## Tl2Ni3F8 (C2/m)
r²SCAN+U results
hole mass (at 2° from a): 1.6 m_e
hole mass (along b): 4.7 m_e
hole mass (at 2° from the normal to the ab plane): 7.5 m_e

## Ba6As2NBr3 (C2/m)
r²SCAN+rVV10 results
hole mass (at 11° from a): 3.2 m_e
hole mass (along b): 4.0 m_e
hole mass (at 11° from the normal to the ab plane): 17 m_e